Simulation summary

| compound | functional | remark | result |
|---|---|---|---|
| the reaction SiH2N(CH3)2* → N(CH3)2* + SiH2* on Si-terminated TiSi(210) (axes b < c < a) | harmonic transition-state theory on rev-vdW-DF2 | this method missed its lab check on barriers | log10 of the forward rate constant in s⁻¹ at 200 °C 5.6; log10 of the forward rate constant in s⁻¹ at 300 °C 7.0; log10 of the forward rate constant in s⁻¹ at 400 °C 8.0; base-10 logarithm of the per-site reverse rate constant in s⁻¹ at 300 °C and unit coverages 10.0 |
| elementary step CH3N(CH3)CH2CH2NCH3* → CH3N(CH3)CH2CH2NCH2* + H* at the Ni/Si-terminated (111) surface of NiSi | harmonic transition-state theory on RPBE//rev-vdW-DF2 | - | log10 of the forward rate constant in s⁻¹ at 200 °C 3.7; log10 of the forward rate constant in s⁻¹ at 300 °C 5.2; log10 of the forward rate constant in s⁻¹ at 400 °C 6.3; base-10 logarithm of the per-site reverse rate constant in s⁻¹ at 300 °C and unit coverages 4.7 |
| the reaction AlH(N(CH3)3)* → AlH* + N(CH3)3* on Ru(0001) | harmonic transition-state theory on optB88-vdW//rev-vdW-DF2 | the same calculation in rev-vdW-DF2 missed its lab check on barriers | log10 of the forward rate constant in s⁻¹ at 200 °C 1.1; log10 of the forward rate constant in s⁻¹ at 300 °C 3.3; log10 of the forward rate constant in s⁻¹ at 400 °C 4.8; base-10 logarithm of the per-site reverse rate constant in s⁻¹ at 300 °C and unit coverages 7.3 |
| CH2NH* → CH2N* + H* on the Mo/N-terminated β-Mo2N(001) surface | harmonic transition-state theory on optB88-vdW//rev-vdW-DF2 | the same calculation in rev-vdW-DF2 missed its lab check on barriers | log10 of the forward rate constant in s⁻¹ at 200 °C 1.7; log10 of the forward rate constant in s⁻¹ at 300 °C 3.8; log10 of the forward rate constant in s⁻¹ at 400 °C 5.3; base-10 logarithm of the per-site reverse rate constant in s⁻¹ at 300 °C and unit coverages 2.3; log10 of the reaction probability per incident gas molecule at 300 °C 0.0 |
| Co(PF3)3* → Co(PF3)2* + PF3* on Co/Si-terminated CoSi(100) | harmonic transition-state theory on RPBE//rev-vdW-DF2 | no saddle, as the path falls straight to the products | log10 of the forward rate constant in s⁻¹ at 200 °C 12.6; log10 of the forward rate constant in s⁻¹ at 300 °C 12.6; log10 of the forward rate constant in s⁻¹ at 400 °C 12.6 |
| the reaction C2H5* → CH3* + CH2* on Ir(111) | harmonic transition-state theory on optB88-vdW//rev-vdW-DF2 | the same calculation in rev-vdW-DF2 missed its lab check on barriers | log10 of the forward rate constant in s⁻¹ at 200 °C -2.3; log10 of the forward rate constant in s⁻¹ at 300 °C 0.5; log10 of the forward rate constant in s⁻¹ at 400 °C 2.4; base-10 logarithm of the per-site reverse rate constant in s⁻¹ at 300 °C and unit coverages 0.6 |
| CH3CCH(ads) → CH3CC(ads) + H(ads) on Si-terminated NiSi2(111) | harmonic transition-state theory on optB88-vdW//rev-vdW-DF2 | the same calculation in rev-vdW-DF2 missed its lab check on barriers | log10 of the forward rate constant in s⁻¹ at 200 °C 0.0; log10 of the forward rate constant in s⁻¹ at 300 °C 2.4; log10 of the forward rate constant in s⁻¹ at 400 °C 4.1; base-10 logarithm of the per-site reverse rate constant in s⁻¹ at 300 °C and unit coverages 7.1; log10 of the reaction probability per incident gas molecule at 300 °C -0.6 |
| elementary step CH3CH* → CH2CH* + H* on the Si-terminated (011) surface of IrSi (axes b < a < c) | harmonic transition-state theory on rev-vdW-DF2 | this method missed its lab check on barriers | log10 of the forward rate constant in s⁻¹ at 200 °C 3.4; log10 of the forward rate constant in s⁻¹ at 300 °C 5.1; log10 of the forward rate constant in s⁻¹ at 400 °C 6.3; base-10 logarithm of the per-site reverse rate constant in s⁻¹ at 300 °C and unit coverages 5.4 |
| elementary step cyclo[CCH(O)CH2CH2CCHCH2CH]* + O* -> cyclo[CCH(O)CH2CH2CCHCHCH]* + OH* on the Rh(211) surface | harmonic transition-state theory on RPBE//rev-vdW-DF2 | - | common logarithm of the rate constant of the forward reaction in s⁻¹ per site, at 200 °C and unit coverages -1.7; common logarithm of the rate constant of the forward reaction in s⁻¹ per site, at 300 °C and unit coverages 0.9; common logarithm of the rate constant of the forward reaction in s⁻¹ per site, at 400 °C and unit coverages 2.7; base-10 logarithm of the per-site reverse rate constant in s⁻¹ at 300 °C and unit coverages -5.8 |
| the reaction WBr* → W* + Br* on W(110) | harmonic transition-state theory on RPBE//rev-vdW-DF2 | - | log10 of the forward rate constant in s⁻¹ at 200 °C 6.7; log10 of the forward rate constant in s⁻¹ at 300 °C 7.7; log10 of the forward rate constant in s⁻¹ at 400 °C 8.4; base-10 logarithm of the per-site reverse rate constant in s⁻¹ at 300 °C and unit coverages 9.2 |
| reaction MoH((CH3)3CN)2Cl* + H* → Mo((CH3)3CN)2Cl* + H2* on Mo(110) | harmonic transition-state theory on rev-vdW-DF2 | this method missed its lab check on barriers; a ligand is bound by another atom than usual; probably too high; only an estimate, as no saddle converged; further bonds break past the saddle | common logarithm of the rate constant of the forward reaction in s⁻¹ per site, at 200 °C and unit coverages -0.8; common logarithm of the rate constant of the forward reaction in s⁻¹ per site, at 300 °C and unit coverages 2.0; common logarithm of the rate constant of the forward reaction in s⁻¹ per site, at 400 °C and unit coverages 4.0 |
| *SiIN(CH3)2 → *N(CH3)2 + *SiI on the Si-terminated (110) facet of Mo3Si | harmonic transition-state theory on RPBE//rev-vdW-DF2 | - | log10 of the forward rate constant in s⁻¹ at 200 °C 7.6; log10 of the forward rate constant in s⁻¹ at 300 °C 8.7; log10 of the forward rate constant in s⁻¹ at 400 °C 9.5; base-10 logarithm of the per-site reverse rate constant in s⁻¹ at 300 °C and unit coverages 9.6 |